Q: What does HSE06 give for Nb on Al's site in alpha-Al2O3 [R-3c] (net spin 0 μB at charge +2 and 1 μB at charge +1)?
A: The (2+/1+) thermodynamic transition level above the valence band edge is 3.57 eV and the (2+/1+) thermodynamic transition level below the conduction band edge is 4.54 eV.